Ce-doped In2O3 (Ia-3, 9.5×10²⁰ cm⁻³, 3.12% of In sites substituted), periodic array of neutral dopants, site beside 6 O, at the undoped r2SCAN lattice, site symmetry 2, no spin-orbit coupling by LAK on r2SCAN geometries (remark: not checked against measurements; another form is close in energy, and other methods may prefer it; dopant states pin the Fermi level, so the carrier count is an estimate) => mean energy of the second-lowest majority-spin Ce f level in the conduction band (above the valence band edge) 4.15 eV, bottom of the second-lowest majority-spin Ce f level in the conduction band (above the valence band edge) 3.72 eV, top of the second-lowest majority-spin Ce f level in the conduction band (above the valence band edge) 4.55 eV, filling of the second-lowest majority-spin Ce f level in the conduction band 0.0 %, share on Ce of the second-lowest majority-spin Ce f level in the conduction band 86 %